C4IrSc3 in C2/m; DFT-r2SCAN; permittivity at 633 nm (ε1): 8.1; permittivity at 633 nm (ε2): 13
Nb3Ta4 in R-3m; DFT-r2SCAN; permittivity at 633 nm (ε1): -2.4; permittivity at 633 nm (ε2): 9.6
SrRu4P12 in Im-3; DFT-r2SCAN; permittivity at 633 nm (ε1): 14; permittivity at 633 nm (ε2): 4.1
Au7Cu5Sn in Imm2; DFT-r2SCAN; permittivity at 633 nm (ε1): -13; permittivity at 633 nm (ε2): 14
Ti4In2CN in P-3m1; DFT-r2SCAN; permittivity at 633 nm (ε1): 3.2; permittivity at 633 nm (ε2): 21
Pd6ScSn in P4/mmm; DFT-r2SCAN; permittivity at 633 nm (ε1): -1.0; permittivity at 633 nm (ε2): 24
HfRu2Sc in Fm-3m; DFT-r2SCAN; permittivity at 633 nm (ε1): 5.6; permittivity at 633 nm (ε2): 19
Ca2Ge2IrRh in Ibam; DFT-r2SCAN; permittivity at 633 nm (ε1): 4.5; permittivity at 633 nm (ε2): 16
HfIn in C2/m; DFT-r2SCAN; permittivity at 633 nm (ε1): 1.1; permittivity at 633 nm (ε2): 24
Hf6RuSb2 in P-62m; DFT-r2SCAN; permittivity at 633 nm (ε1): 2.5; permittivity at 633 nm (ε2): 21
Al3Au4Sc in R-3m; DFT-r2SCAN; permittivity at 633 nm (ε1): -8.0; permittivity at 633 nm (ε2): 20
HfNSc in P3m1; DFT-r2SCAN; permittivity at 633 nm (ε1): 3.5; permittivity at 633 nm (ε2): 12
Ga11LaPd in C2/m; DFT-r2SCAN; permittivity at 633 nm (ε1): -28; permittivity at 633 nm (ε2): 33
CuOZr3 in Cmcm; DFT-r2SCAN; permittivity at 633 nm (ε1): -1.2; permittivity at 633 nm (ε2): 23
In4Pd2Zn in R-3m; DFT-r2SCAN; permittivity at 633 nm (ε1): -17; permittivity at 633 nm (ε2): 13
Ni2PtSb in P4/mmm; DFT-r2SCAN; permittivity at 633 nm (ε1): -7.5; permittivity at 633 nm (ε2): 27
Cu3Ni2Y in P6/mmm; DFT-r2SCAN; permittivity at 633 nm (ε1): -4.0; permittivity at 633 nm (ε2): 17
CGeTi3 in Pnma; DFT-r2SCAN; permittivity at 633 nm (ε1): 6.2; permittivity at 633 nm (ε2): 18
CsMo3Te3 in P63/m; r2SCAN+rVV10; permittivity at 633 nm (ε1): 13; permittivity at 633 nm (ε2): 6.5
CaCuSn3 in Cmmm; DFT-r2SCAN; permittivity at 633 nm (ε1): -1.6; permittivity at 633 nm (ε2): 23
B4ReY in Pbam; DFT-r2SCAN; permittivity at 633 nm (ε1): 8.4; permittivity at 633 nm (ε2): 15
PtZr4 in I4/mmm; DFT-r2SCAN; permittivity at 633 nm (ε1): -7.0; permittivity at 633 nm (ε2): 22
MgPd8Te2 in C2/m; DFT-r2SCAN; permittivity at 633 nm (ε1): -4.1; permittivity at 633 nm (ε2): 21
Al12Ca2Cu5 in R-3m; DFT-r2SCAN; permittivity at 633 nm (ε1): -18; permittivity at 633 nm (ε2): 33